According to PET-MAD-S 1.6 (machine-learned potential), MoNi [Pmma] (sheared by +6.75% between the [001] and [100] axes) (remark: without LO-TO splitting) has a highest zone-center phonon frequency of 278 cm⁻¹.
According to GGA-PBEsol, CaCdZn3Se5 [Imm2] (remark: without LO-TO splitting) has a highest zone-center phonon frequency of 276 cm⁻¹.
According to r2SCAN+D3(BJ), Zr2S3Te [P3m1] (remark: without LO-TO splitting) has a highest zone-center phonon frequency of 332 cm⁻¹.
According to HSE, Ta4N3 [I4/mmm] (+1.6% [001] uniaxial strain) (remark: without LO-TO splitting) has a highest zone-center phonon frequency of 598 cm⁻¹.
At the LDA level, TaAuAl [P63/mmc] (remark: without LO-TO splitting) shows a highest zone-center phonon frequency of 344 cm⁻¹.
At the MACE-MPA-0 (machine-learned potential) level, LaZr2N3 [I4/mmm] (remark: without LO-TO splitting) shows a highest zone-center phonon frequency of 478 cm⁻¹.
According to rVV10, Sn2HfTe6 [C2/m] (at the lattice parameters of Sn2TiTe6) (remark: without LO-TO splitting) has a highest zone-center phonon frequency of 157 cm⁻¹.
According to PET-MAD-S 1.6 (machine-learned potential), CdSrBiAsO6 [R3] (remark: without LO-TO splitting) has a highest zone-center phonon frequency of 695 cm⁻¹.